Calculated properties

cubic Rh2CuV (Fm-3m) by r2SCAN-L → calculated energy gap 0.0 eV